DFT results

When rhombohedral TiBiScRuO6 [R3] is calculated with GGA-PBE (remark: doubtful: it includes the strain energy of another functional's geometry), the ΔH_mix relative to TiBiSc2O6 (R3) and TiBiRu2O6 (R3) is -8.722 meV atom⁻¹.